Computed values

Formula	Symmetry	Case	Functional	Remark	E_form [eV/atom]
Al₃Ni₄CoSi₂	Amm2, #38	-	MACE-MPA-0 (machine-learned potential)	-	-0.6
Zn4SeS3	P-43m	-	PBEsol+D3(BJ)	-	-0.7
SnRb₂I₆	Fm3̄m, #225	-	PET-OMAD-S (machine-learned potential)	-	-1.0
TaSe₂	P6₃/mmc, #194	-	PET-OMAD-S (machine-learned potential)	doubtful: it includes the strain energy of another functional's geometry	-0.8
ordered K₀.₂₅Rb₀.₇₅H	Pm3̄m, #221	-	DFT-PBE	-	-0.3
Li₈H₆O₆BrCl	Pm, #6	-	DFT-PBE	-	-1.6
KRbSeBr₃Cl₃	R3m, #160	-	r2SCAN+rVV10	doubtful: it includes the strain energy of another functional's geometry	-1.3
Ga₂In₃As₃Sb₂	R3m, #160	-	PET-OMat-S+D3(BJ) (machine-learned potential)	-	-0.1
ordered Ga₀.₅Al₀.₅P	Cm, #8	-	DFT-PBE	doubtful: it includes the strain energy of another functional's geometry	-0.5
Sc₂YN₃	C2/m, #12	-	DFT-PBE	-	-1.8
Cd2HgZn2S5	Cm	-	DFT-PBEsol	-	-0.6
Mg₂GaAlIn₂O₈	Pm, #6	-	SevenNet-0 (machine-learned potential)	-	-2.2
perovskite CaZrS3	Pnma	-	DFT-PBEsol	doubtful: it includes the strain energy of another functional's geometry	-1.8
AlIn₄P₄As	R3m, #160	-	DFT-PBEsol	-	-0.2
NbSSe	P3̄m1, #164	free-standing 2D crystal, 1-layer slab	DFT-PBEsol	doubtful: it includes the strain energy of another functional's geometry	-1.0
PbSn₂S₃	P3̄m1, #164	-	PET-MAD-S 1.6 (machine-learned potential)	-	-0.5